Calculated properties

Formula & Space group & System & Theory & Remark & Result \\
\hline
ordered In₀.₂Al₀.₈P & R3m & - & PET-OMAD-S (machine-learned potential) & without LO-TO splitting & highest Γ-point phonon frequency 462 cm-1 \\
AgLiCdSiS₄ & I4̄ & - & Hartree-Fock & - & Hill shear modulus 21.01 GPa; E_VRH 54.40 GPa; C11 70.78 GPa; C12 42.14 GPa; C13 31.09 GPa \\
Al₂Te₄Se & I4/m & - & r2SCANh & - & calculated band gap 1.66 eV \\
MgCd₃HgTe₅ & R3m & - & GGA-PBEsol & - & atomic volume 34.1 Å³/atom \\
NiCuAl₂ & Cm & - & HSE & - & calculated band gap 0.00 eV \\
Zr2CuZn6 & P6/mmm & on the lattice of Zr2AgZn6 & r²SCAN & - & calculated band gap 0.00 eV \\
Cd₅S₂Se₂Te & R3m & - & PET-OMat-S (machine-learned potential) & - & atomic volume 23.5 Å³/atom \\
WCu₂ & I4/mmm & - & BEEF-vdW & - & atomic volume 13.6 Å³/atom \\
BaAgAl & P4/nmm & - & GGA-PBEsol & - & atomic volume 28.1 Å³/atom \\
VIr₃ & Pm3̄m & - & HSE12 & - & D(E) averaged from about 0.2 eV below to about 0.2 eV above E_F 0.248 states/eV per atom; mean Fermi velocity ⟨v_F⟩ 9.320 10⁵ m/s \\
Ta₄CP₂N & P3̄m1 & - & PET-OMat-S (machine-learned potential) & - & atomic volume 13.5 Å³/atom \\
InGa₂N₂As & Imm2 & - & MACE-MPA-0 (machine-learned potential) & doubtful: it relaxed to a cell whose proportions differ from the given one's by over 8%; without LO-TO splitting & highest Γ-point phonon frequency 447 cm-1 \\
ZrWVN2 & Cc & - & r²SCAN & - & theoretical density 10.01 g cm⁻³; average nearest-neighbor distance 2.073 Å; unit-cell edge length a 8.875 Å; b-axis lattice constant 5.220 Å; c-axis length 5.956 Å; ∠(a, c) of the conventional cell 121.6 degrees \\
CdGaBiSe & R3m & - & AM05 & - & D(E) averaged from about 0.2 eV below to about 0.2 eV above E_F 0.036 states/eV per atom \\
Cu₂HgSnS₄ & I4̄2m & +0.75% biaxial strain in the (001) plane & HSE & - & atomic volume 21.7 Å³/atom \\
MgY2Co2 & Immm & at 1.5 GPa & HSE & - & atomic volume 19.0 Å³/atom \\
Sr₂Ca₂Zn₂P₂BiSb & Cm & - & GGA-PBEsol & - & atomic volume 25.9 Å³/atom \\
TiNb₂Ru & F4̄3m & at 9 GPa & MS2 & - & atomic volume 15.4 Å³/atom \\
CaNa₂SiSTe₃ & Cm & on the lattice of CaAg2SiSTe3 & r²SCAN & - & ε(0) 9.3 \\
χ-WCo₃ & - & - & LDA+SOC & - & calculated band gap 0.00 eV \\
LaPdMnGe₂ & I4̄m2 & at 5 GPa & GGA-PBEsol & - & magnetization M 0.71 μ_B/atom \\
BeCd3STe3 & R3m & - & HSE & - & calculated min. direct gap 1.216 eV; m_h* (harmonic average over directions) 0.286 m_e \\
CsMg₂Cd₂As₃ & Pmmm & - & r²SCAN & - & frequency of the lowest Γ-point optical mode (negative values denote imaginary frequencies) 40.76 cm-1; average κ_L at room temperature 1.611 W/(m K); average κ_L at room temperature (isotopically pure) 1.620 W/(m K) \\
Ag2CdSe4 & I41/a & - & r²SCAN & - & atomic volume 23.1 Å³/atom \\